Simulation summary

[PET-OMat-S (machine-learned potential)] Mg2CdZnSe4 (I-42m): formation energy per atom = -1.0 eV/atom
[SG4] Ge2Te2Se (Cmc21): formation energy per atom = -0.1 eV/atom
[MS2] CsLaCdCl6 (P312) (remark: doubtful: it includes the strain energy of another functional's geometry): formation energy per atom = -2.0 eV/atom
[PBEsol] Hf3Zr2TiAu6 (Cmm2): formation energy per atom = -0.5 eV/atom
[MACE-MPA-0 (machine-learned potential)] Ti3MoPd2 (P-3m1): formation energy per atom = -0.4 eV/atom
[SOGGA11] Ga3In4As4Sb3 (R3m): formation energy per atom = -0.1 eV/atom
[BLYP] RhCu5 (Cmmm) (remark: doubtful: it includes the strain energy of another functional's geometry): formation energy per atom = 0.1 eV/atom
[r²SCAN] Ru4SiGe (Pmn21): formation energy per atom = -0.2 eV/atom
[rMS-RPBEl] Sc3YGaN5 (Imm2) (remark: doubtful: the cell isn't fully relaxed): formation energy per atom = -1.3 eV/atom
[SCAN] ZnAl2B6 (P6/mmm): formation energy per atom = 0.0 eV/atom
[HSE06] Rb2TeCl4Br2 (I4/mmm): formation energy per atom = -1.3 eV/atom
[SCAN+rVV10] Pb2CdH6 (I4/mmm): formation energy per atom = 0.5 eV/atom
[r²SCAN] Bi2S2Te (I4/mmm): formation energy per atom = -0.2 eV/atom
[r²SCAN] Sr2RuPdZn (Imm2): formation energy per atom = -0.2 eV/atom
[r²SCAN] Mn2Ti2CSi2 (I4/mmm) (remark: doubtful): formation energy per atom = -0.5 eV/atom
[PBEsol] Ti3Mo2Cu (P-3m1): formation energy per atom = -0.1 eV/atom
[SevenNet-0 (machine-learned potential)] BaZrN2 (R-3m): formation energy per atom = -1.1 eV/atom
[optB86b-vdW] Ba2Cu2BiSb (P-4m2): formation energy per atom = -0.5 eV/atom
[HSE06] Mg3HgZn3S7 (R3m): formation energy per atom = -1.1 eV/atom
[SG4] ordered BeZn0.5Cd2.5S4 (C2): formation energy per atom = -0.7 eV/atom
[r²SCAN] ordered Mn2FeIn0.5Ga0.5 (Pmmm) (remark: doubtful: it includes the strain energy of another functional's geometry): formation energy per atom = 0.1 eV/atom
[SevenNet-0 (machine-learned potential)] LiAu2 (Fd-3m): formation energy per atom = -0.3 eV/atom
[r2SCAN+D3(BJ)] Sc2BiSbSe6 (Cm): formation energy per atom = -1.1 eV/atom
[PBEsol] CsLiGeF6 (P312): formation energy per atom = -2.8 eV/atom
[MACE-MPA-0 (machine-learned potential)] TaMnPd6 (P4/mmm): formation energy per atom = -0.4 eV/atom
[PET-MAD-S 1.6+D3(BJ) (machine-learned potential)] C2H8AtN (C2/m) (remark: doubtful: it relaxed to a cell whose proportions differ from the given one's by over 8%): formation energy per atom = -0.3 eV/atom
[r²SCAN] MoMn2B4 (Immm): formation energy per atom = -0.4 eV/atom
[rSCAN] Ag6AsPS6 (R3): formation energy per atom = -0.2 eV/atom
[rev-vdW-DF2] Cu2N2C2SO (Pm): formation energy per atom = -0.1 eV/atom
[SevenNet-0 (machine-learned potential)] MgCuSSe (R3m): formation energy per atom = -0.6 eV/atom
[HSE06] Li2CaMgCl6 (R3): formation energy per atom = -2.1 eV/atom
[LDA+SOC] HgPt5Pd2 (I4/mmm): formation energy per atom = 0.0 eV/atom